Q: What does RPBE on rescaled r2SCAN geometries give for an unsupported 1.12-nm-thick nanosheet with (10-10) faces, made of hexagonal molybdenum phosphide (P-6m2) (8 atomic layers, unlike faces with the top one P-terminated, with 9.7 Cl atoms/nm² adsorbed in an ordered layer on the top face, 300 K, current along [1-210]) (remark: not checked against measurements; the adsorbed atoms are so close that they probably repel and overlap)?
A: The ballistic conductance per width is 7.74 G₀/nm, the ballistic conductance per cross-sectional area is 0.531 ×10¹⁵ S/m², the ratio to the bulk's ballistic conductance per area is 0.880, the ratio to the bulk's conductivity (at the same constant relaxation time) is 0.603 and the ratio to the clean film's ballistic conductance (along the same crystal direction) is 0.948.

Q: What does RPBE on rescaled r2SCAN geometries give for an unsupported 1.07-nm-thick nanosheet with (111) faces, made of cubic nickel monoaluminide (Pm-3m) (13 atomic layers, both faces Al-terminated, with 7.1 N atoms/nm² adsorbed in an ordered layer on the top face, 300 K, current along [1-21]) (remark: not checked against measurements)?
A: The ballistic conductance per width is 8.53 G₀/nm, the ballistic conductance per cross-sectional area is 0.605 ×10¹⁵ S/m², the ratio to the bulk's ballistic conductance per area is 0.596, the ratio to the bulk's conductivity (at the same constant relaxation time) is 0.379 and the ratio to the clean film's ballistic conductance (along the same crystal direction) is 0.863.

Task: estimate the PBEsol + non-self-consistent spin-orbit coupling on rescaled r2SCAN geometries result for a free-standing 3.1 nm thick (100) film of Au (Fm-3m) (15 atomic layers, 300 K, current along [001]) (remark: not checked against measurements).
Answer: ballistic conductance per width (Fermi level shifted by -0.2 eV) 31.8 G₀/nm, ballistic conductance per width (Fermi level shifted by -0.1 eV) 32.1 G₀/nm, ballistic conductance per width (Fermi level shifted by +0.1 eV) 33.6 G₀/nm and ballistic conductance per width (Fermi level shifted by +0.2 eV) 34.6 G₀/nm

Q: What does PBEsol on rescaled r2SCAN geometries give for an unsupported 1.1-nm-thick nanosheet with (111) faces, made of cubic titanium nitride (Fm-3m) (9 atomic layers, both faces Ti-terminated, 300 K, current along [10-1]) (remark: not checked against measurements)?
A: The ballistic conductance per width is 10.3 G₀/nm, the ballistic conductance per cross-sectional area is 0.727 ×10¹⁵ S/m², the ratio to the bulk's ballistic conductance per area is 0.574, the ratio to the bulk's conductivity (at the same constant relaxation time) is 0.208 and the share of the ballistic conductance in the majority spin channel is 45 %.

Task: estimate the PBEsol on rescaled r2SCAN geometries result for a free-standing 1.15 nm thick (111) film of Al (Fm-3m) (5 atomic layers, with 7.3 Cl atoms/nm² adsorbed in an ordered layer on the top face, 300 K, current along [10-1]) (remark: not checked against measurements; the adsorbed atoms are so close that they probably repel and overlap).
Answer: ballistic conductance per width 14.2 G₀/nm, ballistic conductance per cross-sectional area 0.949 ×10¹⁵ S/m², ratio to the bulk's ballistic conductance per area 0.652, ratio to the bulk's conductivity (at the same constant relaxation time) 0.409 and ratio to the clean film's ballistic conductance (along the same crystal direction) 0.691

Task: estimate the RPBE on rescaled r2SCAN geometries result for an unsupported 1.18-nm-thick nanosheet with (001) faces, made of tetragonal niobium arsenide (I41md) (8 atomic layers, unlike faces with the top one Nb-terminated, 300 K, current along the less conductive in-plane <100> axis) (remark: not checked against measurements).
Answer: ballistic conductance per width (Fermi level shifted by -0.2 eV) 6.30 G₀/nm, ballistic conductance per width (Fermi level shifted by -0.1 eV) 5.05 G₀/nm, ballistic conductance per width (Fermi level shifted by +0.1 eV) 4.20 G₀/nm and ballistic conductance per width (Fermi level shifted by +0.2 eV) 3.62 G₀/nm

Q: What does RPBE on rescaled r2SCAN geometries give for an unsupported 1.79-nm-thick nanosheet with (110) faces, made of cubic tungsten (Im-3m) (8 atomic layers, 300 K, current along [1-1-1]) (remark: not checked against measurements)?
A: The ballistic conductance per width is 24.1 G₀/nm, the ballistic conductance per cross-sectional area is 1.03 ×10¹⁵ S/m², the ratio to the bulk's ballistic conductance per area is 1.20 and the ratio to the bulk's conductivity (at the same constant relaxation time) is 0.980.

Q: What does RPBE on rescaled r2SCAN geometries give for a free-standing 2.16 nm thick (0001) film of TaN (P-6m2) (15 atomic layers, both faces Ta-terminated, 300 K, current along [1-100]) (remark: not checked against measurements; functionals differ widely on its moments)?
A: The ballistic conductance per width (Fermi level shifted by -0.2 eV) is 11.8 G₀/nm, the ballistic conductance per width (Fermi level shifted by -0.1 eV) is 10.9 G₀/nm, the ballistic conductance per width (Fermi level shifted by +0.1 eV) is 7.41 G₀/nm and the ballistic conductance per width (Fermi level shifted by +0.2 eV) is 5.79 G₀/nm.

Task: estimate the PBEsol on rescaled r2SCAN geometries result for an unsupported 1.1-nm-thick nanosheet with (111) faces, made of cubic rhodium (Fm-3m) (5 atomic layers, with 8 H atoms/nm² adsorbed in an ordered layer on the top face, 300 K, current along [10-1]) (remark: not checked against measurements; functionals differ widely on its moments).
Answer: ballistic conductance per width (Fermi level shifted by -0.2 eV) 24.4 G₀/nm, ballistic conductance per width (Fermi level shifted by -0.1 eV) 24.5 G₀/nm, ballistic conductance per width (Fermi level shifted by +0.1 eV) 23.1 G₀/nm and ballistic conductance per width (Fermi level shifted by +0.2 eV) 23.1 G₀/nm

Task: estimate the RPBE on rescaled r2SCAN geometries result for an unsupported 1.83-nm-thick nanosheet with (001) faces, made of tetragonal titanium aluminide (P4/mmm) (indices of the four-atom cell, 9 atomic layers, both faces Al-terminated, 300 K, current along [100]) (remark: not checked against measurements).
Answer: ballistic conductance per width 15.4 G₀/nm, ballistic conductance per cross-sectional area 0.647 ×10¹⁵ S/m², ratio to the bulk's ballistic conductance per area 0.762 and ratio to the bulk's conductivity (at the same constant relaxation time) 0.688

Task: estimate the PBEsol on rescaled r2SCAN geometries result for an unsupported 3.07-nm-thick nanosheet with (111) faces, made of cubic scandium trialuminide (Pm-3m) (13 atomic layers, with 3.5 H atoms/nm² adsorbed in an ordered layer on the top face, 300 K, current along [10-1]) (remark: not checked against measurements).
Answer: ballistic conductance per width (Fermi level shifted by -0.2 eV) 15.8 G₀/nm, ballistic conductance per width (Fermi level shifted by -0.1 eV) 14.3 G₀/nm, ballistic conductance per width (Fermi level shifted by +0.1 eV) 15.3 G₀/nm and ballistic conductance per width (Fermi level shifted by +0.2 eV) 14.9 G₀/nm

Task: estimate the RPBE on rescaled r2SCAN geometries result for an unsupported 3.08-nm-thick nanosheet with (100) faces, made of cubic silver (Fm-3m) (15 atomic layers, 300 K, current along [001]) (remark: not checked against measurements).
Answer: ballistic conductance per width 31.8 G₀/nm, ballistic conductance per cross-sectional area 0.779 ×10¹⁵ S/m², ratio to the bulk's ballistic conductance per area 0.948 and ratio to the bulk's conductivity (at the same constant relaxation time) 0.916

Q: What does PBEsol + non-self-consistent spin-orbit coupling on rescaled r2SCAN geometries give for an unsupported 1.08-nm-thick nanosheet with (0001) faces, made of hexagonal osmium (P63/mmc) (5 atomic layers, 300 K, current along [1-100]) (remark: not checked against measurements)?
A: The ballistic conductance per width is 20.9 G₀/nm, the ballistic conductance per cross-sectional area is 1.51 ×10¹⁵ S/m², the ratio to the bulk's ballistic conductance per area is 1.38 and the ratio to the bulk's conductivity (at the same constant relaxation time) is 1.05.

Q: What does PBEsol + non-self-consistent spin-orbit coupling give for an unsupported 1.76-nm-thick nanosheet with (100) faces, made of cubic platinum (Fm-3m) (9 atomic layers, 300 K, current along [001]) (remark: not checked against measurements)?
A: The ballistic conductance per width (Fermi level shifted by -0.2 eV) is 31.3 G₀/nm, the ballistic conductance per width (Fermi level shifted by -0.1 eV) is 31.9 G₀/nm, the ballistic conductance per width (Fermi level shifted by +0.1 eV) is 26.9 G₀/nm and the ballistic conductance per width (Fermi level shifted by +0.2 eV) is 24.7 G₀/nm.

Task: estimate the r2SCAN on rescaled PBEsol geometries result for an unsupported 1.2-nm-thick nanosheet with (110) faces, made of cubic cobalt aluminide (Pm-3m) (6 atomic layers, with 8.9 Cl atoms/nm² adsorbed in an ordered layer on the top face, 300 K, current along [001]) (remark: not checked against measurements; the adsorbed atoms are so close that they probably repel and overlap).
Answer: ballistic conductance per width (Fermi level shifted by -0.2 eV) 11.1 G₀/nm, ballistic conductance per width (Fermi level shifted by -0.1 eV) 10.3 G₀/nm, ballistic conductance per width (Fermi level shifted by +0.1 eV) 7.68 G₀/nm and ballistic conductance per width (Fermi level shifted by +0.2 eV) 7.91 G₀/nm

Q: What does PBEsol + non-self-consistent spin-orbit coupling on rescaled r2SCAN geometries give for a free-standing 0.63 nm thick (100) film of Mo (Im-3m) (4 atomic layers, 300 K, current along [011]) (remark: not checked against measurements; functionals differ widely on its moments)?
A: The ballistic conductance per width (Fermi level shifted by -0.2 eV) is 9.87 G₀/nm, the ballistic conductance per width (Fermi level shifted by -0.1 eV) is 11.4 G₀/nm, the ballistic conductance per width (Fermi level shifted by +0.1 eV) is 8.00 G₀/nm and the ballistic conductance per width (Fermi level shifted by +0.2 eV) is 7.25 G₀/nm.

Task: estimate the r2SCAN result for an unsupported 0.5-nm-thick nanosheet with (100) faces, made of tetragonal tantalum phosphide (I41md) (3 atomic layers, 300 K, current along [010]) (remark: not checked against measurements; magnetic here, unlike the bulk, perhaps spuriously).
Answer: ballistic conductance per width 2.48 G₀/nm, ballistic conductance per cross-sectional area 0.385 ×10¹⁵ S/m², ratio to the bulk's ballistic conductance per area 7.53, ratio to the bulk's conductivity (at the same constant relaxation time) 3.48 and share of the ballistic conductance in the majority spin channel 70 %

Task: estimate the RPBE on rescaled r2SCAN geometries result for an unsupported 0.61-nm-thick nanosheet with (111) faces, made of cubic cobalt disilicide (Fm-3m) (6 atomic layers, both faces Si-terminated and cut 0.77 Å above the next Co layer, with 8.2 Cl atoms/nm² adsorbed in an ordered layer on the top face, 300 K, current along [1-21]) (remark: not checked against measurements).
Answer: ballistic conductance per width 4.24 G₀/nm, ballistic conductance per cross-sectional area 0.528 ×10¹⁵ S/m², ratio to the bulk's ballistic conductance per area 0.662, ratio to the bulk's conductivity (at the same constant relaxation time) 0.659 and ratio to the clean film's ballistic conductance (along the same crystal direction) 0.524

Task: estimate the r2SCAN result for an unsupported 2.26-nm-thick nanosheet with (110) faces, made of tetragonal copper dialuminide (I4/mcm) (21 atomic layers, both faces Al-terminated and cut 1.35 Å above the next Al layer, 300 K, current along [001]) (remark: not checked against measurements).
Answer: ballistic conductance per width 24.0 G₀/nm, ballistic conductance per cross-sectional area 0.821 ×10¹⁵ S/m², ratio to the bulk's ballistic conductance per area 0.736 and ratio to the bulk's conductivity (at the same constant relaxation time) 0.574

Q: What does RPBE on rescaled r2SCAN geometries give for an unsupported 0.64-nm-thick nanosheet with (110) faces, made of cubic IrAl (Pm-3m) (3 atomic layers, with 7.9 H atoms/nm² adsorbed in an ordered layer on the top face, 300 K, current along [001]) (remark: not checked against measurements)?
A: The ballistic conductance per width (Fermi level shifted by -0.2 eV) is 7.47 G₀/nm, the ballistic conductance per width (Fermi level shifted by -0.1 eV) is 7.83 G₀/nm, the ballistic conductance per width (Fermi level shifted by +0.1 eV) is 6.43 G₀/nm and the ballistic conductance per width (Fermi level shifted by +0.2 eV) is 6.08 G₀/nm.

Task: estimate the RPBE on rescaled r2SCAN geometries result for an unsupported 1.84-nm-thick nanosheet with (010) faces, made of orthorhombic nickel monosilicide (Pnma) (11 atomic layers, with 3.5 N atoms/nm² adsorbed in an ordered layer on the top face, 300 K, current along [001]) (remark: not checked against measurements).
Answer: ballistic conductance per width (Fermi level shifted by -0.2 eV) 7.69 G₀/nm, ballistic conductance per width (Fermi level shifted by -0.1 eV) 7.27 G₀/nm, ballistic conductance per width (Fermi level shifted by +0.1 eV) 7.64 G₀/nm and ballistic conductance per width (Fermi level shifted by +0.2 eV) 8.27 G₀/nm

Q: What does RPBE on rescaled r2SCAN geometries give for an unsupported 0.84-nm-thick nanosheet with (100) faces, made of orthorhombic platinum silicide (Pnma) (12 atomic layers, both faces Si-terminated and cut 0.96 Å above the next Pt layer, 300 K, current along [010]) (remark: not checked against measurements)?
A: The ballistic conductance per width is 5.70 G₀/nm, the ballistic conductance per cross-sectional area is 0.519 ×10¹⁵ S/m², the ratio to the bulk's ballistic conductance per area is 1.22 and the ratio to the bulk's conductivity (at the same constant relaxation time) is 1.23.

Q: What does PBEsol on rescaled r2SCAN geometries give for an unsupported 0.68-nm-thick nanosheet with (11-20) faces, made of hexagonal ruthenium (P63/mmc) (5 atomic layers, 300 K, current along [1-100]) (remark: not checked against measurements; functionals differ widely on its moments)?
A: The ballistic conductance per width (Fermi level shifted by -0.2 eV) is 8.14 G₀/nm, the ballistic conductance per width (Fermi level shifted by -0.1 eV) is 8.48 G₀/nm, the ballistic conductance per width (Fermi level shifted by +0.1 eV) is 7.35 G₀/nm and the ballistic conductance per width (Fermi level shifted by +0.2 eV) is 7.14 G₀/nm.

Q: What does PBEsol on rescaled r2SCAN geometries give for an unsupported 0.79-nm-thick nanosheet with (101) faces, made of tetragonal titanium trialuminide (I4/mmm) (D022 structure, 9 atomic layers, both faces Al-terminated and cut 0.87 Å above the next Al layer, 300 K, current along [010]) (remark: not checked against measurements)?
A: The ballistic conductance per width is 4.15 G₀/nm, the ballistic conductance per cross-sectional area is 0.410 ×10¹⁵ S/m², the ratio to the bulk's ballistic conductance per area is 0.746 and the ratio to the bulk's conductivity (at the same constant relaxation time) is 0.557.